TiS (space group P-6m2, #187) | AM05 | mean density of states in a window of roughly ±0.2 eV centred on E_F: 0.197 states/eV per atom | mean magnitude of the group velocity on the Fermi surface: 2.176 10⁵ m/s